Computed values

Formula & Symmetry & System & Method & Net spin on all the B atoms [electrons] & Net spin on all the Be atoms [electrons] & Net spin on all the N atoms [electrons] \\
\hline
h-BN & P63/mmc & Be on B's site, at the measured lattice, charge 0, spin 1/2, about C2v symmetry & HSE & -0.08 & -0.01 & 1.09 \\